First-principles data

According to r²SCAN+rVV10 with HSE06 band edges, a Fm-3m RbF(100)/I4/mmm Rb2HgO2(001) stack has a valence-band offset (RbF minus Rb2HgO2) of -2.69 eV and a conduction-band offset (RbF minus Rb2HgO2) of 1.66 eV.